Calculations on the elementary step Ru(CH$_{2}$CHCHCH$_{2}$)(CO)$_{2}$* + * → Ru(CH$_{2}$CHCHCH$_{2}$)(CO)* + CO* on Ru(0001) with optB88-vdW//rev-vdW-DF2 (remark: the same calculation in rev-vdW-DF2 missed its lab check) yield an activation energy from the adsorbed reactant of 0.29 eV.
Calculations on the surface reaction MoO$_{2}$Br$_{2}$_ads → MoOBr$_{2}$_ads + O_ads on Mo(110) with 7.1 × 10¹⁴ cm⁻² of preadsorbed NH (lateral cell area: 1.12 nm²) with RPBE//rev-vdW-DF2 (remark: the layer rearranges into a higher form than its reference, and a lower one may exist; the layer has a lower arrangement that the search missed; the search may have missed a lower arrangement of the layer) yield an activation energy from the adsorbed reactant of 0.54 eV.